With DFT-PBEsol, we obtain for hexagonal V$_{3}$Cu$_{4}$ in #191 a resistivity at 300 K of 39.4 μΩ cm.

Calculations on trigonal La$_{3}$Te$_{2}$S in #164 (at a pressure of 6 GPa) with DFT-PBEsol yield a resistivity at 300 K of 27.8 μΩ cm.

Calculations on MgZnIn in F-43m with DFT-PBEsol yield a resistivity at 300 K of 5.8 μΩ cm.

With DFT-PBEsol, we obtain for Ti3Mo2Ni in P4/mmm a resistivity at 300 K of 29.6 μΩ cm.

Calculations on cubic CaZn in #221 with DFT-PBEsol yield a resistivity at 300 K of 14.7 μΩ cm.

With DFT-r2SCAN, we obtain for hexagonal Mg$_{3}$Ca in #194 a resistivity at 300 K of 13.0 μΩ cm.

Calculations on tetragonal Zr$_{2}$WSi$_{2}$ in #127 with DFT-PBEsol yield a resistivity at 300 K of 35.7 μΩ cm.

Calculations on orthorhombic Ti$_{3}$Nb$_{3}$Pt$_{2}$ in #25 with DFT-PBEsol yield a resistivity at 300 K of 26.7 μΩ cm.